Compound & System & Method & Remark & Result \\
\hline
thermal ALD of W on W(110) from W(CH3)6, then N2H4 & doses: 10 Pa for 2 s then 100 Pa for 10 s, with 5 s purges & a mean-field microkinetic model on rev-vdW-DF2 (worse than guessing on published processes) & this model missed its lab check; the model has no sink for the precursor's carbon, so any that stays limits growth; saturation is unsure, as dense layers rebuild the surface; no growth of W, with solid WC favoured; that may be false, as this functional puts deposition too far uphill & net areal density of W atoms added per cycle at 300 °C 0.00 atoms/nm² \\
diamond(100)-(2×1), with one H on each dimer atom, after replacing 11.9 H per nm² by Cl & removal of one surface atom as CCl2(g), 1.01 nm² cell & rev-vdW-DF2//r²SCAN+rVV10 & not checked against measurements; an upper bound & removal energy at the easiest site found, with any ligands taken from the surface 5.40 eV \\
In-Ga-Zn oxide (amorphous, 1:4:1 metal atomic ratio) & O atom (bonded to 2 In, 1 Ga and 1 Zn; 2.84 Å from the defect) at an O vacancy (charge 0; the missing O was bonded to 3 In and 1 Ga; nearest metals Ga at 1.6 Å, In at 1.8 Å, In at 2.6 Å, In at 2.7 Å and Ga at 3.2 Å) & LAK on r²SCAN geometries & such values missed their lab check; a learned potential made the glass & ¹⁷O quadrupolar coupling constant C_Q 2.39 MHz \\
(100) germanium substrate, originally bare with buckled dimers in a p(2×2) pattern, that has taken up 1.6 × 10¹⁴ O atoms cm⁻² & recoil ejection of Ge from the surface, kick along the outward normal to Ge, 3 Ge-Ge and 2 Ge-O bonds to the surface, 0.82 Å below the highest atom, 1.28 nm² cell at 0 K & r²SCAN molecular dynamics & this method missed its lab check on differences between elements' cohesive energies & critical recoil energy for the Ge to be ejected as GeO 5.84 eV \\
decomposition of adsorbed cyclo[C(CO)CCHCHCH] to adsorbed cyclo[CCCHCHCH] and adsorbed CO on Pt(111) & - & optB88-vdW//rev-vdW-DF2 & not checked against measurements & reaction energy at infinite separation of the adsorbed species 0.08 eV \\
amorphous GaZnO_x (Ga/Zn = 1/2) & Zn atom (neighbours O at 1.89, 1.92, 2.04 and 2.06 Å; nearest metal Zn at 2.51 Å; 1.93 Å from the defect) at an O vacancy (charge +2; the missing O was bonded to 1 Ga and 2 Zn; nearest metals Zn at 1.9 Å, Ga at 2.2 Å, Zn at 2.6 Å, Ga at 3.2 Å and Ga at 3.9 Å) & r2SCAN & such values missed their lab check; a learned potential made the glass; includes a lasting rearrangement of the glass & ⁶⁷Zn quadrupole coupling constant (C_Q) -25.6 MHz; EFG asymmetry parameter η 0.50 \\
sapphire (Al2O3) & defect pair of a N-for-O substitution and a Cu interstitial, charge +1, spin 1/2, about C1 symmetry, nucleus: Cu with 1 N at 1.90 Å, 5 O at 1.96 to 2.05 Å and 2 Al at 2.22 to 2.25 Å, part of the defect and with the most spin & PBEsol on HSE06 geometries & transition-metal guests' couplings missed their lab check; much of the isotropic part may be the PAW potential's error; the orbital term is left out, and may be large & A_iso(⁶³Cu) 41.5 MHz \\
amorphous Ga-Zn oxide (Ga:Zn = 1:5) & O atom (neighbours Zn at 2.00 Å (which has 4 O), Zn at 2.01 Å (4 O), Zn at 2.05 Å (4 O), Zn at 2.06 Å (4 O); 2.86 Å from the defect) at an O vacancy (charge +2; the missing O was bonded to 1 Ga and 3 Zn; nearest metals Zn at 2.2 Å, Zn at 2.4 Å, Zn at 2.8 Å, Ga at 2.9 Å and Ga at 3.1 Å) & r²SCAN ΔSCF & not checked against measurements; a learned potential made the glass; includes a lasting rearrangement of the glass; without the cell's charged background, about 0.2 eV higher per unit of positive charge & oxygen 1s core-level binding energy minus its mean value in the film without defects -0.03 eV \\
OH-functionalized Si(111) surface with one group bonded to each top-layer Si & gain peak (mostly the O-H stretch of weakly hydrogen-bonded OH bonded to Si) in the infrared difference spectrum (after less before, reacting groups only, field normal to the surface, 20 cm-1 line width) of the step O-H* + HfCl4 → O-HfCl3* + HCl, A_cell = 1.2 nm² & r²SCAN+rVV10 & not checked against measurements; an idealized termination; the product may have lower forms & per-cell gain in infrared absorption intensity, given as that of one equally tall line 130 km/mol \\
SiH(SiH3)F-SiH3 + CH3CO3H + HF in water, oxidation at the Si-Si bond (cluster model of silicon) & 3 extra waters included explicitly, relative to the preassociated etchant at 1 M, multistep oxidation path & ωB97M-V/C-PCM//B3LYP-D4 & this method missed its lab check & G_rel of the reactant complex (RC) at 25 °C, with the infinitely separated reactants set to zero 29.4 kJ/mol; relative Gibbs energy of the intermediate adduct (25 °C, separated reactants taken as zero) 47.5 kJ/mol; ΔG‡ of TS2 measured from the separated reactants at 25 °C (Si–O formation with Si–Si and O–O scission and 3 H transfers) 92.4 kJ/mol; Gibbs energy ΔG of the post-reactive complex relative to the reactants at infinite separation (25 °C) -510.8 kJ/mol \\
O_i in amorphous InGaZnO4 generated with a cooling rate of 270 K/ps & site hosting a peroxo group at defect charge 0, one O having Zn neighbors at 1.94 and 1.98 Å, its partner Zn at 1.93 Å and In at 2.15 Å & r2SCAN & a learned potential made the glass; not checked against measurements, and a related check on crystals missed; a single hole may be bound too weakly; one site in one model; includes a lasting rearrangement of the glass & effective electron correlation energy (U) -0.23 eV \\
otherwise H-terminated Si(110) & reaction SnH3* + H* → SnH2* + H2(g) (elimination from an adsorbed fragment; the group's H leaves with the other site's H) at two bonded surface atoms (Ge-SnH3 and Ge-H), lateral cell size 1.25 nm² & HSE06-D3(BJ)//r²SCAN+rVV10 & not checked against measurements & energy of reaction to the separated products at the best site found 1.28 eV \\
the reaction Mo(C6H6)2* → Mo(C6H6)* + C6H6* on Mo(321) precovered with 10.8 H per nm² & 1.67 nm² cell & r²SCAN+rVV10//rev-vdW-DF2 & the same calculation in rev-vdW-DF2 missed its lab check on clean surfaces' barriers; an adsorbate's ring lies on the surface, and has nearly left its metal; no saddle, and the path may rise further & activation energy along the proposed path, from the adsorbed reactant 0.36 eV \\
amorphous In-Ga oxide (In:Ga = 1:5) & O atom (neighbours Ga at 1.88 Å (which has 5 O), Ga at 1.89 Å (5 O), Ga at 1.98 Å (4 O); 2.93 Å from the defect) at an O vacancy (charge 0; the missing O was bonded to 3 Ga; nearest metals Ga at 1.4 Å, Ga at 1.7 Å, Ga at 2.8 Å, Ga at 3.1 Å and Ga at 3.3 Å), 1 eV broadening, energy scale calibrated to ZnO's measured peak & LAK with a full core hole on r²SCAN geometries & not checked against measurements; a learned potential made the glass; includes a lasting rearrangement of the glass & O K-edge absorption cross section at the 1st of 4 peaks 0.80 Mb; X-ray absorption cross-section σ at the 2nd of 4 O K-edge peaks 0.63 Mb; oxygen K-edge X-ray absorption cross section at peak 3 of 4 0.85 Mb; maximum cross-section of the 4th of 4 peaks in the O K-edge absorption spectrum 0.89 Mb \\
monoclinic ZrO2 & Zn-for-Zr substitution, charge -1, spin 1/2, about C1 symmetry, nucleus: Zn with 3 O at 2.00 to 2.05 Å, part of the defect, 2.6 Å from the atom with the most spin & PBEsol on HSE06 geometries & this charge is never the stable one & ⁶⁷Zn quadrupolar coupling constant CQ 21.7 MHz; Voronoi spin population of the atom 0.013 electrons \\
the reaction Ru(cymene)* → Ru(cyclo[C(CH(CH2)(CH3))CHCHC(CH3)CHCH])* + H* on Ru(10-15) & cymene: p-cymene & harmonic transition-state theory on rev-vdW-DF2 & this method missed its lab check on barriers; an adsorbate's ring lies on the surface, and has nearly left its metal & log10(kf/s⁻¹) at 200 °C 9.9; log10(kf/s⁻¹) at 300 °C 10.4; log10(kf/s⁻¹) at 400 °C 10.9 \\